First-principles data

As4Se2S3 (C2/c) by r2SCAN+rVV10 shifted to the HSE06 gap → refractive index at 589 nm (nearly perpendicular to the ab plane) 3.09, refractive index at 589 nm (along b) 3.30, refractive index at 589 nm (at 8° from a) 4.46
RbPa(BO3)2 (C2/c) by r2SCAN shifted to the HSE06 gap → refractive index at 589 nm (at 27° from c) 1.67, refractive index at 589 nm (along b) 1.76, refractive index at 589 nm (at 44° from a) 1.76
Fr2NaAlP2 (Ibam) by r2SCAN+rVV10 shifted to the HSE06 gap → refractive index at 589 nm (along a) 2.98, refractive index at 589 nm (along b) 2.86, refractive index at 589 nm (along c) 3.03
Cs3WF7 (P4/mbm) by r2SCAN+U shifted to the HSE06 gap → refractive index at 589 nm (across c) 1.58, refractive index at 589 nm (along c) 1.59
RbCrSnO4 (Pm) by r2SCAN+U shifted to the HSE06 gap → refractive index at 589 nm (perpendicular to the ab plane) 1.75, refractive index at 589 nm (along a) 1.89, refractive index at 589 nm (along b) 1.91
MgNb2Rh3Bi3 (Cc) by r2SCAN shifted to the HSE06 gap → refractive index at 589 nm (at 7° from c) 5.47, refractive index at 589 nm (along b) 5.98, refractive index at 589 nm (nearly perpendicular to the bc plane) 6.01
LaYO2Te (I4mm) by r2SCAN shifted to the HSE06 gap → refractive index at 589 nm (across c) 2.77, refractive index at 589 nm (along c) 2.49
Rb2NpCl8 (P-1) by r2SCAN+rVV10 shifted to the HSE06 gap → refractive index at 589 nm (at 43° from c) 1.67, refractive index at 589 nm (at 32° from b) 1.68, refractive index at 589 nm (at 41° from a) 1.89
C4H7N5O (P-1) by r2SCAN+rVV10 shifted to the HSE06 gap → refractive index at 589 nm (at 42° from b) 1.50, refractive index at 589 nm (at 54° from b) 1.83, refractive index at 589 nm (at 48° from c) 1.98
orthorhombic cesium lead bromide (Pnma) by r2SCAN+rVV10 shifted to the HSE06 gap → refractive index at 589 nm (along a) 2.04, refractive index at 589 nm (along b) 2.10, refractive index at 589 nm (along c) 2.07
PbPuV2O8 (C2/m) by r2SCAN shifted to the HSE06 gap → refractive index at 589 nm (along b) 2.06, refractive index at 589 nm (along a) 2.09, refractive index at 589 nm (along c) 2.17
Cs6U5O12(AsO4)4 (P-1) by r2SCAN shifted to the HSE06 gap → refractive index at 589 nm (at 30° from b) 1.76, refractive index at 589 nm (at 44° from c) 1.78, refractive index at 589 nm (at 23° from a) 1.83
orthorhombic antimony triselenide by r2SCAN+rVV10 shifted to the HSE06 gap → refractive index at 589 nm (along a) 3.78, refractive index at 589 nm (along b) 3.92, refractive index at 589 nm (along c) 3.70; vs experiment: refractive index = 5.132 (at 633 nm, crystalline state, ellipsometry)
LiBO2 (P21/c) by r2SCAN shifted to the HSE06 gap → refractive index at 589 nm (at 10° from c) 1.51, refractive index at 589 nm (along b) 1.59, refractive index at 589 nm (nearly perpendicular to the bc plane) 1.63
LaEr3S6 (P21/m) by r2SCAN shifted to the HSE06 gap → refractive index at 589 nm (at 3° from a) 2.63, refractive index at 589 nm (along b) 2.66, refractive index at 589 nm (nearly perpendicular to the ab plane) 2.66
Ag2Sb2S5 (P-1) by r2SCAN shifted to the HSE06 gap → refractive index at 589 nm (at 40° from a) 3.17, refractive index at 589 nm (at 45° from c) 3.56, refractive index at 589 nm (at 54° from b) 5.50
Hg2SnBr2 (R-3m) by r2SCAN+rVV10 shifted to the HSE06 gap → refractive index at 589 nm (across c) 3.22, refractive index at 589 nm (along c) 3.41
Bi5FeTi3O15 (Cm) by r2SCAN+U shifted to the HSE06 gap → refractive index at 589 nm (nearly perpendicular to the bc plane) 2.39, refractive index at 589 nm (at 6° from c) 2.43, refractive index at 589 nm (along b) 2.46
C18H12F4 (P-1) by r2SCAN+rVV10 shifted to the HSE06 gap → refractive index at 589 nm (at 37° from c) 1.55, refractive index at 589 nm (at 36° from a) 1.91, refractive index at 589 nm (at 48° from b) 4.77
NaPb2LaCl8 (P2/m) by r2SCAN shifted to the HSE06 gap with spin–orbit coupling → refractive index at 589 nm (at 30° from c) 1.92, refractive index at 589 nm (at 30° from a) 1.95, refractive index at 589 nm (along b) 1.97
CsH3PO3F (P21/c) by r2SCAN+rVV10 shifted to the HSE06 gap → refractive index at 589 nm (at 30° from a) 1.54, refractive index at 589 nm (along b) 1.54, refractive index at 589 nm (at 31° from c) 1.58
LiIn3As2Se2 (P-4m2) by r2SCAN+rVV10 shifted to the HSE06 gap → refractive index at 589 nm (across c) 3.20, refractive index at 589 nm (along c) 3.14
C7H8BiBr3Te (P21/c) by r2SCAN shifted to the HSE06 gap with spin–orbit coupling → refractive index at 589 nm (at 48° from c) 2.24, refractive index at 589 nm (along b) 2.29, refractive index at 589 nm (at 38° from a) 2.52
Ba2MoO5 (Pna21) by r2SCAN shifted to the HSE06 gap → refractive index at 589 nm (along a) 2.16, refractive index at 589 nm (along b) 2.21, refractive index at 589 nm (along c) 2.20
Rb4ZnBi2 (R-3m) by r2SCAN shifted to the HSE06 gap with spin–orbit coupling → refractive index at 589 nm (across c) 2.60, refractive index at 589 nm (along c) 3.51
Na3Mg2NpO6 (C2/m) by r2SCAN shifted to the HSE06 gap → refractive index at 589 nm (nearly perpendicular to the ab plane) 1.77, refractive index at 589 nm (at 7° from a) 1.84, refractive index at 589 nm (along b) 1.85
KHfCl14 (P1) by r2SCAN+rVV10 shifted to the HSE06 gap → refractive index at 589 nm (at 60° from a) 1.57, refractive index at 589 nm (at 34° from b) 2.01, refractive index at 589 nm (at 5° from c) 2.13
RbLu2CuSeS3 (Cmcm) by r2SCAN shifted to the HSE06 gap → refractive index at 589 nm (along a) 2.57, refractive index at 589 nm (along b) 2.48, refractive index at 589 nm (along c) 2.66
TlLaI (P-3m1) by r2SCAN+rVV10 shifted to the HSE06 gap → refractive index at 589 nm (across c) 3.53, refractive index at 589 nm (along c) 3.59
KAc2NpO6(O2) (P2/m) by r2SCAN shifted to the HSE06 gap → refractive index at 589 nm (at 20° from a) 2.11, refractive index at 589 nm (along b) 2.13, refractive index at 589 nm (at 27° from c) 2.16
Cs2CrH5 (P4/mmm) by r2SCAN shifted to the HSE06 gap → refractive index at 589 nm (across c) 1.75, refractive index at 589 nm (along c) 1.78
LuSF (R-3m) by r2SCAN shifted to the HSE06 gap → refractive index at 589 nm (across c) 2.20, refractive index at 589 nm (along c) 2.28